Calculated properties

DFT-PBEsol gives monoclinic In₂Sn₂IBr₅ [Cm, #8] an average electron effective mass of 0.50 m0. rVV10 predicts that GeBiTe3 [R-3] (remark: without LO-TO splitting) has an ω_max(Γ) of 264 cm^-1. HISS gives cubic Nb-Ru compound Nb₃Ru [Fm-3m, #225] (at a pressure of 5 GPa) (remark: without LO-TO splitting) an ω_max(Γ) of 251 cm^-1. DFT-PBEsol gives CsRb2KH4 [P4/mmm] (-4.5% biaxial strain in the (001) plane, other dimensions held) (remark: without LO-TO splitting) an ω_max(Γ) of 753 cm^-1. HSEsol+SOC predicts that tetragonal Ti-Nb-Al compound TiNb₂Al₂ [P4/mbm, #127] (with the lattice vectors of TiMo₂Al₂) has a near-Fermi-level density of states (DOS, window half-width ≈ 0.2 eV) of 0.516 states/eV per atom. DFT-HSE06 predicts that rhombohedral RbYSTe [R3m, #160] has a theoretical min. direct gap of 2.906 eV and a directionally averaged hole effective mass (harmonic mean) of 0.424 m0. MS-B86bl gives orthorhombic AlInN₂ (aluminum indium nitride) [Pmn2₁, #31] a theoretical VBM–CBM gap of 1.13 eV. Measurements on Al0.5In0.5N (alloy, wurtzite, P63mc) find an optical gap of 2.56 eV (film, sputtered on sapphire, degenerate n-type 10^20-10^21 cm-3, Burstein-Moss shifted). DFT-r2SCAN gives Ir2CuNiAl4 [C222] a near-Fermi-level density of states (DOS, window half-width ≈ 0.2 eV) of 0.337 states/eV per atom. TM predicts that trigonal SrLaAl₂Si₂ (strontium lanthanum aluminum silicide) [P-3m1, #164] has an average volume per atom of 23.1 Å³ per atom. AK13 gives trigonal In₅GaP₆ (indium gallium phosphide) [P31m, #157] a directionally averaged hole effective mass (harmonic mean) of 0.333 m0. DFT-r2SCAN gives cubic Ta-W-Mo compound Ta₂WMo [Fm-3m, #225] an average volume per atom of 16.7 Å³ per atom. DFT-HSE06 gives tetragonal Co-Ni-Al compound CoNiAl₂ [P4/mmm, #123] (with the lattice vectors of CoNiZn₂) (remark: without LO-TO splitting) an ω_max(Γ) of 319 cm^-1.